Task: estimate the r²SCAN+D3(BJ) result for Tl₄H₄TeSe₃ (P1).
Answer: volume 26.8 Å³/atom

Task: estimate the PBE0 result for Mg6SeTe5 (R3) (+3% biaxial strain in the (10-10) plane).
Answer: volume 33.5 Å³/atom